DFT results

Sr2NiCu (space group P6_3/mmc) by PET-OMat-S (machine-learned potential) => bulk modulus B0 28 GPa
MgMnPd6 (space group I4mm) by PET-OMat-S (machine-learned potential) => bulk modulus B0 131 GPa
MnFe2Co3 (space group P4/mmm) by GGA-PBEsol => bulk modulus B0 213 GPa
BaAu2Sn (space group R-3m) by GGA-PBEsol => bulk modulus B0 52 GPa
VMo11 (space group Immm) by PET-MAD-S 1.6 (machine-learned potential) => bulk modulus B0 174 GPa
Hf2GaC (space group R-3m) by GGA-PBEsol => bulk modulus B0 147 GPa
MgAgInSe3 (space group Cm) by PET-OMat-S (machine-learned potential) => bulk modulus B0 43 GPa
ordered Ni2Sn0.5Si0.5O4 (space group F-43m) by r²SCAN => bulk modulus B0 198 GPa
K2CdGeSe3S (space group Cm) by PET-OMat-S (machine-learned potential) => bulk modulus B0 20 GPa
Hf3Ni2SiGe3 (space group Cm) by PET-OMat-S (machine-learned potential) => bulk modulus B0 145 GPa
CsCrTe2 (space group C2/m) by r²SCAN => bulk modulus B0 34 GPa
Ti5Zn4Al (space group P4/mmm) by r²SCAN (remark: doubtful) => bulk modulus B0 117 GPa
LaPdGa (space group P-6m2) by GGA-PBEsol => bulk modulus B0 79 GPa
Hf6C3O2 (space group C2/m) by r²SCAN => bulk modulus B0 209 GPa
BaSrTiSnO6 (space group F-43m) by WC => bulk modulus B0 168 GPa
HfTa5Mo6 (space group Immm) by GGA-PBEsol => bulk modulus B0 233 GPa